Computed values

[r2SCAN+rVV10] tetragonal BaTiO₃(110)/V₂MoO₈(010): shortest distance across the interface = 1.77 angstrom, interfacial dipole energy = -1.45 eV
[r2SCAN+rVV10] R-3m Bi4Se3(0001) on P21/c TaON(100): shortest distance across the interface = 2.85 angstrom, interfacial dipole energy = -0.76 eV
[r2SCAN+rVV10] Pnnm Pd2B(101) on Pnma CaTiO3(010): shortest distance across the interface = 2.25 angstrom, interfacial dipole energy = 2.48 eV
[r2SCAN with HSE06 band edges] V₃Pd/InGaAs₂(001) interface (remark: this method failed its lab check): barrier height Φ_Bn = 0.02 eV, barrier height Φ_Bp = 0.50 eV
[HSE06] F-43m AlAs(110) on P-4m2 AlGaAs2(112) [zincblende (110)], fit 4 (remark: this method missed its lab check): valence band discontinuity ΔE_v (positive if higher in AlAs) = -0.25 eV, conduction band discontinuity ΔE_c (positive if higher in AlAs) = -0.04 eV
[r2SCAN+rVV10] CdSnP₂(101)/CdSnAs₂(101), fit 3: interfacial separation energy per unit area = 1.46 J m⁻², minimum film–substrate interatomic distance = 2.54 angstrom, dipole at the interface = 0.11 eV
[HSE06] gallium nitride (#186): calculated band gap with SOC = 3.22 eV [lab value: GaN (hexagonal, P63mc): band gap = 3.4 eV]
[r2SCAN+rVV10 with HSE06 band edges] Ti₆Ge₅(010) on top of GdGaO₃(100) (remark: this method failed a lab check: a barrier's change between two metals on one substrate; 4f levels left out): barrier height Φ_Bn = 1.78 eV, barrier height Φ_Bp = 4.04 eV
[r2SCAN+rVV10] Zn(0001)/CoAsS(010) (remark: this method failed a lab check: work of separation): work of separation (WoS) = 0.78 J m⁻²
[HSE06+SOC] In₀.₁₂₅Al₀.₈₇₅N/Al₀.₈₇₅Ga₀.₁₂₅N, (10−10) orientation, at the in-plane lattice constant of In₀.₁₂₅Al₀.₈₇₅N: conduction band discontinuity ΔE_c (positive if higher in Al₀.₈₇₅Ga₀.₁₂₅N) = 0.502 eV, calculated energy gap of In₀.₁₂₅Al₀.₈₇₅N = 4.410 eV, calculated energy gap of Al₀.₈₇₅Ga₀.₁₂₅N = 5.100 eV
[r2SCAN+rVV10 with dielectric-dependent hybrid r2SCAN band edges] F-43m InAs(110) on F-43m CdS(110) (remark: this method missed its lab check): conduction band discontinuity ΔE_c (positive if higher in InAs) = -0.66 eV
[r²SCAN] Nb3Te on H-terminated diamond(001): interface energy = 0.30 J m⁻²
[r²SCAN] interstitial Cu at the Al₀.₅Ga₀.₅As/GaAs(001) interface, 0.78×10¹⁴ per cm²: impurity segregation energy (interface minus bulk GaAs) = -0.19 eV, impurity segregation energy (interface minus bulk Al₀.₅Ga₀.₅As) = 0.01 eV
[r²SCAN] Ti3Pd5 on AlGaSb2(001): interface energy = 0.07 J m⁻²
[r2SCAN+rVV10] HfO₂(010) [Pbca]/InBO₃(10-11): work of separation (WoS) = 2.04 J m⁻², shortest distance across the interface = 2.01 angstrom, interfacial dipole energy = 0.45 eV
[r2SCAN+rVV10] GaAs(100)/Ba₂HfS₄(001): work of separation (WoS) = 0.55 J m⁻², shortest distance across the interface = 2.38 angstrom, interfacial dipole energy = 1.91 eV